DFT results

## Al(111) + 14.5 F/nm² (adsorbed on the bare surface), reaction HF(g) → F(surface) + 1/2 H2(g), 0.83 nm² surface cell
RPBE//r²SCAN+rVV10 results
remark: r2SCAN+rVV10 missed its lab check; a rebuilt layer, which a real surface needn't reach
mean reaction energy (from zero up to this coverage): -1.45 eV